Simulation summary

Formula  Symmetry  System  Functional  Average lateral strain [%]
Mo2S2TeSe  P3m1  +1% uniaxial strain along [11-20]  rev-vdW-DF2  -0.180
Ga2AlN3  P3m1  -3% uniaxial strain along [11-20]  PBEsol  0.722
Al₇As₆P  R3m, #160  -1.2% uniaxial strain along [0001]  PBE  0.246
W₂MoN₃ (tungsten molybdenum nitride)  P-6m2, #187  -2% uniaxial strain along [1-100]  PBEsol  0.495
intermetallic CoAg₂Cu  R3m, #160  -2% uniaxial strain along [0001]  PBE  0.514
In₂GaAlSb₄ (indium gallium aluminum antimonide)  P-4m2, #115  +1% uniaxial strain along [001]  r²SCAN  -0.314
Ge₄Pb₃Si  P3m1, #156  +1.5% uniaxial strain along [1-100]  PBEsol  -0.386
Pb2CuWO6  I4/m  +1% uniaxial strain along [001]  PBEsol  -0.277